First-principles data

Q: What does DFT (PBE) give for Nb₉Rh in P4/mmm, #123?
A: The mean atomic volume is 17.7 A^3/atom.